DFT results

Q: What does r²SCAN+rVV10 give for a freestanding HfO₂ membrane with (100) faces and 8 cation layers, derived from the tetragonal P42/nmc polymorph (orientation referred to a 3.6 Å × 3.6 Å × 5.2 Å cell, in-plane strain ε_xx = ε_yy = -1.5%, uncovered faces) (remark: not checked against measurements; the film left that phase as it relaxed, and what it became depends on the search)?
A: The mean cation q_Bader (cation layer 1 from the surface, two-face average) is 2.60 e, the mean cation q_Bader (cation layer 2 from the surface, two-face average) is 2.63 e, the mean cation q_Bader (cation layer 3 from the surface, two-face average) is 2.64 e and the mean cation q_Bader (cation layer 4 from the surface, two-face average) is 2.65 e.

Task: estimate the r²SCAN+rVV10 result for a freestanding ZrO₂ membrane with (112) faces and 8 cation layers, derived from the tetragonal P42/nmc polymorph (indexed in a 3.6 × 3.6 × 5.2 Å basis, double-sided H₂O adsorption, 3 per side per 37 Å² cell) (remark: not checked against measurements; it may have no barrier to the lower form; only metastable).
Answer: mean cation q_Bader (cation layer 1 from the surface, two-face average) 2.69 e, mean cation q_Bader (cation layer 2 from the surface, two-face average) 2.69 e, mean cation q_Bader (cation layer 3 from the surface, two-face average) 2.69 e and mean cation q_Bader (cation layer 4 from the surface, two-face average) 2.68 e